Q: What does PBEsol give for SrCu2As2 (P4/nmm)?
A: The mean atomic volume is 18.1 Å3/atom.